DFT results

With transition-state theory on rev-vdW-DF2//r²SCAN+rVV10, we obtain for the reaction Ru(tmm)(CO)3 → Ru(tmm)(CO)2* + CO (Ru(tmm)(CO)3 = tricarbonyl(trimethylenemethane)ruthenium) at a full inhibitor layer of benzoic acid (bound by PhCOOH + OH* → C7H5O2* + H2O; 0.7 per nm²) on methylated amorphous SiO2 (a model of SiOCH), with 2.8 Si-CH3 and 1.4 OH per nm² (1.45 nm² cell, gas at 10 Pa) (remark: not checked against measurements; one patch of a glass that a learned potential made; the slab may have a lower form; with estimated vibrations) a log10 of the net rate per site in s⁻¹, ignoring competing reactions (150 °C) of -15.2, a log10 of the net rate per site in s⁻¹, ignoring competing reactions (250 °C) of -12.4 and a log10 of the net rate per site in s⁻¹, ignoring competing reactions (350 °C) of -10.5.

Calculations on the reaction N-H* + RuCpEt(CO)2 → N-RuEt(CO)2* + CpH (RuCpEt(CO)2 = dicarbonyl(cyclopentadienyl)(ethyl)ruthenium) at a full inhibitor layer of acetic acid (bound by AcOH + NH2* → C2H3O2* + NH3; 4.3 per nm²) on amorphous Si3N4 with 4.3 NH2 and 4.3 NH per nm² (1.16 nm² cell, gas at 10 Pa) with transition-state theory on r²SCAN+rVV10 (remark: not checked against measurements; its edge-sharing tetrahedra may be unusually reactive; one patch of a glass that a learned potential made; the slab has a lower form; with estimated vibrations) yield a log10 of the net rate per site in s⁻¹, ignoring competing reactions (150 °C) of -24.6, a log10 of the net rate per site in s⁻¹, ignoring competing reactions (250 °C) of -20.2 and a log10 of the net rate per site in s⁻¹, ignoring competing reactions (350 °C) of -17.2.